When Co$_2$RuSi$_6$ [Immm] is calculated with DFT (r2SCAN) (remark: doubtful: it includes the strain energy of another functional's geometry), the ΔE$_f$ is -0.4 eV/atom.

We ran DFT (PBE) on TiFeCoCu [P4mm] and found that its ΔE$_f$ is -0.1 eV/atom.

We ran PET-OMat-S (machine-learned potential) on Al$_8$C$_3$Ge$_3$ [C2/m] and found that its ΔE$_f$ is 0.1 eV/atom.

When CsPbCl$_2$I [Pmmm] is calculated with DFT (PBE), the ΔE$_f$ is -1.4 eV/atom.